Computed values

When S₃VY (No. 62) is calculated with r2SCAN, the rms displacement at 298 K (S, a) is 0.084 Å, the rms displacement at 298 K (S, b) is 0.087 Å and the rms displacement at 298 K (S, c) is 0.088 Å. We ran r2SCAN+rVV10 on LaAg₃(CN)₆·3H₂O (No. 193) and found that its rms displacement at 298 K (Ag, c) is 0.128 Å, its rms displacement at 298 K (Ag, perpendicular to c) is 0.183 Å, its rms displacement at 298 K (La, c) is 0.080 Å, its rms displacement at 298 K (La, perpendicular to c) is 0.110 Å, its rms displacement at 298 K (C, c) is 0.119 Å and its rms displacement at 298 K (C, perpendicular to c) is 0.163 Å. When CClLaN₂ (No. 11) is calculated with r2SCAN, the rms displacement at 298 K (La, a) is 0.085 Å, the rms displacement at 298 K (La, b) is 0.072 Å, the rms displacement at 298 K (La, c) is 0.084 Å, the rms displacement at 298 K (C, a) is 0.074 Å, the rms displacement at 298 K (C, b) is 0.089 Å and the rms displacement at 298 K (C, c) is 0.090 Å. We ran r2SCAN on O₂₀Sn₇Ti₃ (No. 65) and found that its rms displacement at 298 K (Ti, a) is 0.066 Å, its rms displacement at 298 K (Ti, b) is 0.069 Å, its rms displacement at 298 K (Ti, c) is 0.056 Å, its rms displacement at 298 K (Sn, a) is 0.059 Å, its rms displacement at 298 K (Sn, b) is 0.060 Å and its rms displacement at 298 K (Sn, c) is 0.049 Å. We ran r2SCAN+rVV10 on anti-PbCl2-type dicesium sulfide and found that its rms displacement at 298 K (Cs, a) is 0.187 Å, its rms displacement at 298 K (Cs, b) is 0.176 Å, its rms displacement at 298 K (Cs, c) is 0.170 Å, its rms displacement at 298 K (S, a) is 0.181 Å, its rms displacement at 298 K (S, b) is 0.163 Å and its rms displacement at 298 K (S, c) is 0.164 Å. When AgBaTbTe₃ (No. 63) is calculated with r2SCAN+rVV10, the rms displacement at 298 K (Ag, a) is 0.144 Å, the rms displacement at 298 K (Ag, b) is 0.136 Å, the rms displacement at 298 K (Ag, c) is 0.135 Å, the rms displacement at 298 K (Ba, a) is 0.100 Å, the rms displacement at 298 K (Ba, b) is 0.122 Å and the rms displacement at 298 K (Ba, c) is 0.141 Å. We ran r2SCAN on AuO₂Sc (No. 166) and found that its rms displacement at 298 K (Au, c) is 0.069 Å, its rms displacement at 298 K (Au, perpendicular to c) is 0.100 Å, its rms displacement at 298 K (Sc, c) is 0.107 Å, its rms displacement at 298 K (Sc, perpendicular to c) is 0.066 Å, its rms displacement at 298 K (O, c) is 0.074 Å and its rms displacement at 298 K (O, perpendicular to c) is 0.082 Å. We ran r2SCAN+rVV10 on Ag₂MnP₂S₆ (No. 15) and found that its rms displacement at 298 K (P, a) is 0.088 Å, its rms displacement at 298 K (P, b) is 0.088 Å, its rms displacement at 298 K (P, c) is 0.113 Å, its rms displacement at 298 K (S, a) is 0.102 Å, its rms displacement at 298 K (S, b) is 0.102 Å and its rms displacement at 298 K (S, c) is 0.130 Å.